First-principles data

LDA run on LaY4Al2(10-11) surface [No. 166], 13.5 Å thin film finished: E_vac − EF = 3.22 eV
SOGGA run on WAl(110) surface [No. 129], 11.5 Å thin film finished: E_vac − EF = 4.70 eV
rVV10 run on LiSnS2(11-20) surface [No. 166], 9.4 Å thin film finished: E_vac − EF = 4.71 eV
PBEsol run on IrRh(010) surface [No. 59], 11.4 Å thin film finished: E_vac − EF = 5.47 eV